Crystal & System & Method & Remark & Result \\
\hline
hydroxylated monoclinic HfO$_{2}$ ($\bar{1}$11) facet with 2.3 terminal OH and 2.3 μ-OH groups per nm² & surface O atom (bonded to 2 Hf, and to Hf of the adsorbate; 0.6 Å below the adsorbate-free surface's top heavy atom) beside the adsorbed product of the step O-H* + HfCl4 → O-HfCl3* + HCl, surface coverage 0.76 nm⁻² & r2SCAN on r2SCAN+rVV10 geometries & the product may have lower forms & net Bader charge of the oxygen atom in the ground state -1.27 e; final-state Bader charge of O, including the core-hole charge -0.78 e \\
α-quartz SiO$_{2}$ & Mg$_\text{Si}$-H$_\text{i}$ associate, net charge -1 e & DFT (r2SCAN) & - & Bader charge on a single O atom at 4.2 Å from the defect centre -1.62 e; Bader charge on a single Si atom at 4.2 Å from the defect centre 3.23 e; Bader charge on a single O atom at 4.5 Å from the defect centre -1.62 e \\